asymmetric 52.2° grain boundary (3 -4 0)/(2 -11 10) (Σ75) in fcc Au
functional: RPBE
remark: not checked against measurements; sensitive to the k-points; may depend on the cell's size
grain boundary energy: 0.32 J/m²

clean tungsten (110) surface, inhibitor layer of butylphosphonic acid (bound by BuPO3H2 → PC4H10O3* + ½ H2), 1.48 nm² cell
functional: RPBE//r2SCAN+rVV10
remark: r2SCAN+rVV10 missed its lab check on layers' densities and losses
reaction energy per added molecule (from 0 to 0.7 per nm²): -1.16 eV
reaction energy per added molecule (from 0.7 to 1.3 per nm²): -1.11 eV
reaction energy per added molecule (from 1.3 to 2 per nm²): -0.86 eV
reaction energy per added molecule (from 2 to 2.7 per nm²): -0.66 eV
reaction energy per added molecule (from 2.7 to 3.4 per nm²): -0.61 eV
reaction energy per added molecule (from 3.4 to 4 per nm²): -1.34 eV

(0001) surface of β-Si3N4 terminated by NH2 (6.0 nm⁻²) and NH (6.0 nm⁻²), etch step (*N)2(*NH)HfF + H2O(g) → (*N)2HfF(OH)···*NH2 (H2O adding across the Hf-N back bond (to *NH); Hf in place of the reacting Si atom; the site also has a dative bond to *NH), 1.50 nm² cell
functional: RPBE//r2SCAN+rVV10
remark: not checked against measurements
adsorption energy before reaction (negative if bound): -0.01 eV
reaction energy (from the separated reactants to the product): -0.33 eV

adsorbate-free Mo(110), N atom (in C2H6N; bonded to 2 C, and to 2 Mo of the surface) of the adsorbed product of the step Ta(NMe2)5 → Ta(NMe2)4* + NMe2*, coverage 0.89 per nm²
functional: PBEsol ΔSCF on r2SCAN+rVV10 geometries
remark: not checked against measurements; the product may have lower forms
core-level N 1s binding-energy shift (relative to N bonded to 2 C and Ta in gaseous Ta(NMe2)5, the mean over its unlike such atoms, after adding the adsorbate-free surface's work function): 0.49 eV

alpha-quartz SiO2 (P3221), Al on Si's site next to a vacancy of O, charge +1
functional: r2SCAN
remark: such values missed their lab check; an unsure alignment
initial-state Si 2p binding-energy shift from the perfect crystal (one atom 3.3 Å from the defect's centre): 0.79 eV
initial-state O 1s binding-energy shift from the perfect crystal (one atom 3.6 Å from the defect's centre): -0.05 eV
initial-state Si 2p binding-energy shift from the perfect crystal (one atom 3.8 Å from the defect's centre): 0.94 eV
initial-state O 1s binding-energy shift from the perfect crystal (one atom 4.1 Å from the defect's centre): 3.42 eV
initial-state Si 2p binding-energy shift from the perfect crystal (one atom 4.2 Å from the defect's centre): 0.26 eV
initial-state O 1s binding-energy shift from the perfect crystal (one atom 4.8 Å from the defect's centre): 1.16 eV

clean Ge0.875Sn0.125(001)-2×1, strained to the lattice of Ge (−1.9%), reaction PH3(g) → PH2* + H* (dissociative adsorption) at the two atoms of one dimer (bare Ge and bare Ge), 2.56 nm² cell
functional: transition-state theory on r2SCAN+rVV10
remark: this method missed its lab check on barriers; one random arrangement of the alloy
log10 of the rate of crossing the barrier in s⁻¹ (from the gas at 1 Torr, per free site, 300 °C): 3.3
log10 of the rate of crossing the barrier in s⁻¹ (from the gas at 1 Torr, per free site, 400 °C): 3.2
log10 of the rate of crossing the barrier in s⁻¹ (from the gas at 1 Torr, per free site, 500 °C): 3.1
log10 of the rate constant of crossing the barrier in s⁻¹ (from the adsorbed state, 300 °C): 5.4
log10 of the rate constant of crossing the barrier in s⁻¹ (from the adsorbed state, 400 °C): 6.4
log10 of the rate constant of crossing the barrier in s⁻¹ (from the adsorbed state, 500 °C): 7.2

CH3C(CH3)NH* on Si-terminated TaSi2(10-12)
functional: r2SCAN+rVV10//rev-vdW-DF2
remark: the same calculation in rev-vdW-DF2 missed its lab check
adsorption energy (negative if bound): -1.88 eV
formation energy (against CH4(g), NH3(g) and H2(g)): 1.64 eV

monoclinic hafnium oxide, Ti substituting for Hf, charge -2, spin 1, about C1 symmetry, nucleus: Hf with 7 O at 2.04 to 2.28 Å, 3.38 Å from the atom with the most spin
functional: HSE06
net spin on the atom (in its Voronoi cell): 0.011 electrons
net d spin on the atom (in its PAW sphere): 0.010 electrons